Calculations on Ti2Se9 (P-1) with r²SCAN+rVV10 and r²SCAN yield a frequency ω of the strongest infrared-active mode of 245 cm^-1, an IR intensity of the most intense mode of 758 km/mol, an IR intensity summed over all modes of 1857 km/mol and a maximum polar-mode LO frequency ω_LO of 339 cm^-1.
Calculations on orthorhombic barium hydroxide bromide (Ba(OH)Br) (Pnma) with r²SCAN yield a frequency ω of the strongest infrared-active mode of 444 cm^-1, an IR intensity of the most intense mode of 329 km/mol, an IR intensity summed over all modes of 1091 km/mol and a maximum polar-mode LO frequency ω_LO of 3789 cm^-1.